Calculations on CoGa2Rh3 in P4/mmm, no. 123 with r2SCAN yield a real part of the dielectric constant at a wavelength of 633 nm of 7.2 and an ε2 at 633 nm of 22. With r2SCAN, we obtain for Y2MnIr3 in R-3m a real part of the dielectric constant at a wavelength of 633 nm of -1.4 and an ε2 at 633 nm of 21. Calculations on SrCaGa2Sn2 in P63/mmc with r2SCAN yield a real part of the dielectric constant at a wavelength of 633 nm of 16 and an ε2 at 633 nm of 33. Calculations on TaTc in Pm-3m, no. 221 with r2SCAN yield a real part of the dielectric constant at a wavelength of 633 nm of 32 and an ε2 at 633 nm of 37. Calculations on Pt8Sb2Y in C2/m, no. 12 with r2SCAN yield a real part of the dielectric constant at a wavelength of 633 nm of -2.8 and an ε2 at 633 nm of 20. With r²SCAN+rVV10, we obtain for CaNi4Bi12 in Im-3 a real part of the dielectric constant at a wavelength of 633 nm of -7.8 and an ε2 at 633 nm of 25. Calculations on AlRhSc4Zn2 in R-3m, no. 166 with r2SCAN yield a real part of the dielectric constant at a wavelength of 633 nm of -1.3 and an ε2 at 633 nm of 17. Calculations on Al16Hf4Ni3 in P4/mmm, no. 123 with r2SCAN yield a real part of the dielectric constant at a wavelength of 633 nm of -0.52 and an ε2 at 633 nm of 22. Calculations on CuMnSb2 in Amm2, no. 38 with r2SCAN yield a real part of the dielectric constant at a wavelength of 633 nm of -12 and an ε2 at 633 nm of 21. With r2SCAN, we obtain for InMg3Sn2 in C2/c, no. 15 a real part of the dielectric constant at a wavelength of 633 nm of -19 and an ε2 at 633 nm of 35. With r2SCAN, we obtain for As2CaNi4 in P4_2/mnm, no. 136 a real part of the dielectric constant at a wavelength of 633 nm of -2.5 and an ε2 at 633 nm of 15. Calculations on TmZn12 in I4/mmm, no. 139 with r2SCAN yield a real part of the dielectric constant at a wavelength of 633 nm of 3.0 and an ε2 at 633 nm of 34. With r2SCAN, we obtain for In5MgRh6 in Cmmm, no. 65 a real part of the dielectric constant at a wavelength of 633 nm of 0.21 and an ε2 at 633 nm of 19. With r2SCAN, we obtain for Ag4BaIn6 in P-6m2, no. 187 a real part of the dielectric constant at a wavelength of 633 nm of -18 and an ε2 at 633 nm of 24. With r2SCAN, we obtain for Al6Ir5Pt in Cmmm, no. 65 a real part of the dielectric constant at a wavelength of 633 nm of -2.0 and an ε2 at 633 nm of 12. With r2SCAN, we obtain for MnNiCuIn in F-43m a real part of the dielectric constant at a wavelength of 633 nm of -4.7 and an ε2 at 633 nm of 9.9.